DFT results

homogeneous gas-phase protolytic reaction between IrF6 and H2O2 producing Ir(OOH)F5 and HF
functional: ωB97X-D3(BJ)
remark: spin-contaminated
d(Ir–O) of the new bond in the first product: 2.04 Å
BO_Mayer(Ir–O) of the new bond in product 1: 0.64
Hirshfeld charge q(Ir) in the first product: 0.70 e

product complex of the gas-phase protolysis Ir(acac)3 + HI → Ir(acac)2I + Hacac, singlet; Hacac: acetylacetone (enol), acac: acetylacetonate
functional: ωB97X-D3(BJ)
r_Ir–O (bond cleaved in the reaction): 2.07 Å
Ir-O Mayer bond order (bond broken by the reaction): 0.38
r_H–I (bond cleaved in the reaction): 3.32 Å
H-I Mayer bond order (bond broken by the reaction): 0.00
iridium–iodine distance for the bond that the reaction forms: 2.61 Å
MBO(Ir–I) for the bond formed during the reaction: 0.83